Calculated properties

Formula; System; Theory; Remark; Electron injection barrier at the electrode from which the polarization points away [eV]; Electron barrier Φe at the interface with positive bound polarization charge [eV]; Hole barrier height for polarization directed away from the interface [eV]; Φp (P pointing toward the interface) [eV]
a shorted capacitor of polar (Pca21) Hf0.5Zr0.5O2 (111) between Pt(111) electrodes; 6 cation planes thick, ordered alloy, fcc Pt strained to fit the film, abrupt single-domain model, polarization counted from cubic fluorite, with Ta in place of all the outermost cations and 1/2 O added for each outermost cation at its top interface, polarized away from the top interface; TASK on r2SCAN+rVV10 geometries; "the same calculation in HSE06 missed its lab check; an electrode reconstructed"; 2.11; 2.79; 3.18; 2.50